DFT results

compound; space group; case; theory; remark; result; experiment
manganese disilicide; I4/mmm; -; HISS; -; computed energy band gap 0.00 eV; -
AlGaPZr6; P-6; -; r2SCAN meta-GGA; -; "volumetric mass density 6.153 g/cc; ⟨d_NN⟩ 2.802 Å; cell length a 7.517 Å; c 3.723 Å; mean nearest-neighbour (NN) distance of aluminum for a coordination number of 9 2.941 Å; mean nearest-neighbour (NN) distance of gallium for a coordination number of 9 2.911 Å"; -
Al2C; P63/mmc; -; HSEsol+SOC; -; DOS near E_F (about ±0.4 eV) 0.021 states/eV per atom; -
AsSSc; P4/nmm; (100) face, 5.5 Å thick layer; HSE06 hybrid DFT; -; electron work function 4.95 eV; -
ZrTi7C4; Pm; neutral C vacancy (site 1 of 3), 36-atom cell, from the pure elements; BEEF-vdW; doubtful: it includes the strain energy of another functional's geometry; defect formation enthalpy ΔH_f 2.65 eV; -
AuSn2; C2/c; (001) surface, 6.4 Å film; vdW-DF2; -; electron work function 4.59 eV; -
LiH3NI; P21; neutral H vacancy (site 1 of 3), 24-atom cell; PBEsol+SOC; doubtful: differences from other cells or methods may come from unequal k-meshes, smearings or other settings; largest on-site spin moment 0.578 μ_B; -
VW2Cr3; P4/mmm; (110) surface, 4.2 Å film; r2SCAN meta-GGA; -; surface energy per unit area 3.39 J m⁻²; -
Cd7SSe2Te4; Cm; neutral Cd vacancy (site 3 of 7), 28-atom cell; r2SCAN+D3(BJ)-ATM; -; "computed maximum gap around the Fermi energy 0.949 eV; computed energy of the lowest unoccupied state relative to the highest occupied state 0.000 eV"; -
Al2CuNi2Ti; Amm2; (010) face, 4.2 Å thick layer; HSE06 hybrid DFT; -; DOS near E_F (about ±0.2 eV) 0.552 states/eV per atom; -
Sb6S4Se2Te3; Cm; -; r2SCAN+rVV10; doubtful: it includes the strain energy of another functional's geometry; formation energy from the elements -0.24 eV atom⁻¹; -
La3Cu2Zn7; C2/m; -; MACE-MPA-0 (machine-learned potential); -; min. optical phonon freq. at Γ (imag. as negative) 61.56 cm-1; -
anti-PbCl2-type rubidium telluride; -; (010) face, 5.5 Å thick layer; HSE06 hybrid DFT; -; "⟨d_NN⟩ 3.475 Å; film thickness t from the outermost nuclear positions 3.345 Å; smallest interatomic separation 3.469 Å"; -
Cu2NiAsS4; I-42m; -; GGA-PBEsol; without LO-TO splitting; top zone-centre optical mode 345 cm-1; -
Mo4Nb4W3; -; (110) surface slab, ~9 Å thick, indexed on the ordered crystal's axes; GGA-PBEsol; -; DOS near E_F (about ±0.2 eV) 0.783 states/eV per atom; -
silver(I) carbonate; P-6; Ge_C defect (site 3 of 3), substitution level 1/6; EV93; -; "computed maximum gap around the Fermi energy 0.694 eV; computed energy of the lowest unoccupied state relative to the highest occupied state 0.694 eV"; undoped Ag2CO3 (monoclinic, P21/m): band gap 2.5 eV
Y2CoNi3As4; C222; Cu substituting for Ni (5-fold site), 1 in 9; HSE06 hybrid DFT; -; ΔE_sub 0.90 eV; -
Hf2ZrN; Cmmm; (100) surface, 4.8 Å film; N12; -; DOS near E_F (about ±0.2 eV) 1.189 states/eV per atom; -
Mg2NF; Fd-3m; -; HSE06 hybrid DFT; -; optical transition energy (median) 9.628 eV; -
RbCaSb; P4/nmm; (100) surface, 8.0 Å film; r2SCAN meta-GGA; -; electron affinity χ 2.44 eV; -
AlCu5GaZn; Fmm2; -; PET-OMAD-S (machine-learned potential); -; atomic volume 12.3 Å^3/atom; -
AuHfNb; P4/nmm; -; PBEsol+DMFT; -; "max. long-lived d moment (PM state) 0.114 μ_B; largest instantaneous d-electron local moment 1.740 μ_B; quasiparticle mass renormalisation 1.060"; -
RuIrCo3; -; (010) film, about 7 Å thick (on the ordered crystal's own axes); optPBE-vdW; -; "DOS near E_F (about ±0.2 eV) 1.586 states/eV per atom; near-E_F spin polarization -18.26 %; largest on-site spin moment 1.390 μ_B"; -
B2 MoW; Pm-3m; -; GGA-PBEsol; -; "S-wave velocity of the polycrystalline material 3.077 km s⁻¹; elastic-constant Debye temperature T_D 410.1 K"; -
Ag3Sn; P63/mmc; -; r2SCAN meta-GGA; -; "cell length a 6.035 Å; c 4.782 Å; volumetric mass density 9.739 g/cc; ⟨d_NN⟩ 2.948 Å; smallest interatomic separation 2.937 Å"; "a = 2.98 Å (hcp); Ag3Sn (Cu3Ti type (oP8), Pmmn): density 9.93 g/cm³"
LaRu2Si2Y; P4mm; Ti_Y defect, substitution level 1/4; GGA-PBEsol; -; DOS near E_F (about ±0.4 eV) 0.642 states/eV per atom; -
MoW6; Fmmm; (100) face, 7.9 Å thick layer; r2SCAN meta-GGA; -; electron work function 4.31 eV; -
AsBaGaRh2; I4mm; -; r2SCAN meta-GGA; -; formation energy from the elements -0.88 eV atom⁻¹; -
CoCu2Ni; R3m; (11-20) face, 3.7 Å thick layer; HSE06 hybrid DFT; -; "DOS near E_F (about ±0.2 eV) 0.255 states/eV per atom; near-E_F spin polarization 1.53 %; largest on-site spin moment 2.171 μ_B"; -
AgF4Mg; P21/c; -; SevenNet-0 (machine-learned potential); -; atomic volume 13.2 Å^3/atom; -
CoI2O6; P21; (100) face, 10.8 Å thick layer; HSE06 hybrid DFT; -; net magnetization 0.33 μB/atom; -
TaW2Mo; F-43m; neutral Ta vacancy, 32-atom cell; HSE06 hybrid DFT; -; DOS near E_F (about ±0.4 eV) 0.466 states/eV per atom; -